Simulation summary

Formula, Case, Method, Remark, Result
bond scission of adsorbed CCHCH2CCCH2CHC that gives CCHCH2CCCHCHC* and H* on iridium (211), -, rev-vdW-DF2, this method missed its lab check, activation energy from the adsorbed reactant 0.60 eV
N(CH3)2 loss from AlH2(N(CH3)2)* to give AlH2* + N(CH3)2* on Al3Ti(110) (Al-terminated), -, r2SCAN+rVV10//rev-vdW-DF2, the same calculation in rev-vdW-DF2 missed its lab check, activation energy from the adsorbed reactant 0.94 eV; saddle-point energy with respect to the gaseous reactant -1.57 eV
the reaction BH2Br* → BH2* + Br* on Mo(110), -, r2SCAN+rVV10//rev-vdW-DF2, the same calculation in rev-vdW-DF2 missed its lab check; the saddle is mainly another motion than the bond's breaking, activation energy from the adsorbed reactant 0.02 eV; saddle-point energy with respect to the gaseous reactant -3.17 eV
bond scission of adsorbed CH2C(O)CHC(CH)O that gives CH2C(O)CHC(C)O* and H* on cobalt (0001), -, optB88-vdW//rev-vdW-DF2, the same calculation in rev-vdW-DF2 missed its lab check, activation energy from the adsorbed reactant 0.66 eV
dissociation of cyclic CH(SiH3)CHCHCHCH* into (Cp)* + SiH3* on Co/Si-terminated CoSi(100), -, r2SCAN+rVV10//rev-vdW-DF2, the same calculation in rev-vdW-DF2 missed its lab check; it probably has a faster way to split; the slab's lower magnetic state isn't used, activation energy from the adsorbed reactant 0.73 eV; saddle-point energy with respect to the gaseous reactant -1.68 eV
CH2NH2_ads → CHNH2_ads + H_ads on silicon-terminated tetragonal MoSi2(112), -, rev-vdW-DF2, this method missed its lab check, activation energy from the adsorbed reactant 1.43 eV
reaction H2* → 2 H* on Ru(0001) precovered with 1.9 PhEt per nm², "1.59 nm² cell, PhEt: ethylbenzene", RPBE//rev-vdW-DF2, an adsorbed state may be short-lived, activation energy from the adsorbed reactant 0.25 eV
the reaction SiH3* → SiH2* + H* on Si-terminated TiSi(210) (axes b < c < a), -, r2SCAN+rVV10//rev-vdW-DF2, the same calculation in rev-vdW-DF2 missed its lab check, activation energy from the adsorbed reactant 0.27 eV
the reaction CH3N(CH3)CH2C(CH3)O* → CH3N(CH3)CHC(CH3)O* + H* on Ni-terminated δ-Ni2Si(100) (axes b < a < c), -, RPBE//rev-vdW-DF2, -, activation energy from the adsorbed reactant 0.91 eV; saddle-point energy with respect to the gaseous reactant 0.38 eV
bond scission of adsorbed SiCl3CH3 that gives SiCl2CH3* and Cl* on nickel (111), -, r2SCAN+rVV10//rev-vdW-DF2, the same calculation in rev-vdW-DF2 missed its lab check, activation energy from the adsorbed reactant 0.38 eV; saddle-point energy with respect to the gaseous reactant -0.24 eV
reaction CH* → C* + H* on Al-terminated θ-CuAl2(001), -, r2SCAN+rVV10//rev-vdW-DF2, the same calculation in rev-vdW-DF2 missed its lab check, activation energy from the adsorbed reactant 2.46 eV
CH3C(CH2)NH2* → CH3C(CH2)NH* + H* on the Si-terminated NiSi2(111) surface, -, optB88-vdW//rev-vdW-DF2, the same calculation in rev-vdW-DF2 missed its lab check, activation energy from the adsorbed reactant 0.59 eV; saddle-point energy with respect to the gaseous reactant -0.56 eV
dissociation of Al(N(CH3)2)2Cl* into Al(N(CH3)2)2* and Cl* on Al-terminated γ-TiAl(110), -, r2SCAN+rVV10//rev-vdW-DF2, the same calculation in rev-vdW-DF2 missed its lab check; the slab's lower magnetic state isn't used, activation energy from the adsorbed reactant 0.49 eV; saddle-point energy with respect to the gaseous reactant -2.55 eV
HCl_ads → Cl_ads + H_ads on the (110) surface of tungsten, -, RPBE//rev-vdW-DF2, the saddle is mainly another motion than the bond's breaking, activation energy from the adsorbed reactant 0.01 eV; saddle-point energy with respect to the gaseous reactant 0.08 eV
dissociation of adsorbed cyclo[CH(SiCl)CHCHCHCH] into adsorbed Cp and adsorbed SiCl on Ru/Si-terminated CsCl-type RuSi(110), -, rev-vdW-DF2, this method missed its lab check, activation energy from the adsorbed reactant 0.74 eV
reaction iPr-dad* → 2 CH3CH(CH3)NCH* on Ni/Si-terminated NiSi(111), "iPr-dad: 1,4-diisopropyl-1,4-diazabutadiene", r2SCAN+rVV10//rev-vdW-DF2, "the same calculation in rev-vdW-DF2 missed its lab check; the surface itself rearranges; the barrier may be too low, as DFT didn't follow the whole path", activation energy from the adsorbed reactant 0.79 eV
reaction Pt(CH3)2(cod)* → Pt(CH3)(cod)* + CH3* on Si-terminated PtSi(011) (axes b < a < c), "cod: 1,5-cyclooctadiene", optB88-vdW//rev-vdW-DF2, the same calculation in rev-vdW-DF2 missed its lab check; it probably has a faster way to split; DFT didn't follow the whole path, activation energy from the adsorbed reactant 0.44 eV; saddle-point energy with respect to the gaseous reactant -1.69 eV
dissociative splitting of N2(ads) to 2 N(ads) over Si-terminated CoSi2 (111), -, rev-vdW-DF2, this method missed its lab check; the surface itself rearranges; a much lower path may exist, activation energy from the adsorbed reactant 2.15 eV; saddle-point energy with respect to the gaseous reactant 2.05 eV
Ru(C2H4)Cl(CO)3* dissociation to RuCl(CO)3* + C2H4* on RuAl(100)-Al, -, optB88-vdW//rev-vdW-DF2, the same calculation in rev-vdW-DF2 missed its lab check; further bonds break past the saddle, activation energy from the adsorbed reactant 0.74 eV
"surface reaction CH3CCH_ads → CH3CC_ads + H_ads on Al3Sc(111), Al/Sc termination", -, RPBE//rev-vdW-DF2, -, activation energy from the adsorbed reactant 1.45 eV; saddle-point energy with respect to the gaseous reactant 0.02 eV
SiClCH3* dissociation to CH3* + SiCl* on NbSi2(10-12)-Si, -, rev-vdW-DF2, this method missed its lab check; the surface itself rearranges, activation energy from the adsorbed reactant 0.84 eV
bond scission of adsorbed CH3O that gives HCHO* and H* on platinum (111), -, optB88-vdW//rev-vdW-DF2, the same calculation in rev-vdW-DF2 missed its lab check, activation energy from the adsorbed reactant 0.25 eV
dissociation of Mo(HBr)(NH2)Br3* into Mo(NH2)Br3* and HBr* on Mo/N-terminated β-Mo2N(001), -, r2SCAN+rVV10//rev-vdW-DF2, the same calculation in rev-vdW-DF2 missed its lab check; may include the slab's own magnetism, activation energy from the adsorbed reactant 0.22 eV
the reaction Rh(CH2CHCH)* → Rh* + CH2CHCH* on Rh(111), -, r2SCAN+rVV10//rev-vdW-DF2, the same calculation in rev-vdW-DF2 missed its lab check; the slab's lower magnetic state isn't used, activation energy from the adsorbed reactant 0.61 eV
decomposition of SiCl3I* to SiCl3* + I* over silicon-terminated C54 TiSi2(111) with additional preadsorbed silicon (8.8 atoms/nm²), 1.36 nm² cell, optB88-vdW//rev-vdW-DF2, the same calculation in rev-vdW-DF2 missed its lab check on clean surfaces' barriers, activation energy from the adsorbed reactant 0.43 eV; reverse activation energy relative to the separately adsorbed products 1.20 eV; saddle-point energy with respect to the gaseous reactant -0.18 eV
the reaction AlClF2* → AlClF* + F* on Al/Ir-terminated IrAl(110), -, rev-vdW-DF2, this method missed its lab check, activation energy from the adsorbed reactant 0.75 eV; saddle-point energy with respect to the gaseous reactant -1.46 eV
PH2* → PH* + H* step on the Si-terminated IrSi(011) slab (axes b < a < c), -, RPBE//rev-vdW-DF2, -, activation energy from the adsorbed reactant 0.66 eV
the reaction MoO2Cl2* → MoO2Cl* + Cl* on Si-terminated Mo3Si(110), -, r2SCAN+rVV10//rev-vdW-DF2, the same calculation in rev-vdW-DF2 missed its lab check; it probably has a faster way to split, activation energy from the adsorbed reactant 0.30 eV; saddle-point energy with respect to the gaseous reactant -2.89 eV
"surface reaction H2O_ads → OH_ads + H_ads on RhAl(110), Al/Rh termination", -, optB88-vdW//rev-vdW-DF2, the same calculation in rev-vdW-DF2 missed its lab check, activation energy from the adsorbed reactant 0.52 eV; saddle-point energy with respect to the gaseous reactant -0.03 eV
HCO* → CH* + O* on the Al-terminated Al3Ta(110) surface, -, RPBE//rev-vdW-DF2, -, activation energy from the adsorbed reactant 0.10 eV
reaction Si(CH3)(OCH(CH2N(CH3)2)(CH3))* → dmap* + SiCH3* on Cu(111), dmap: 1-dimethylamino-2-propoxide, rev-vdW-DF2, this method missed its lab check, activation energy from the adsorbed reactant 1.28 eV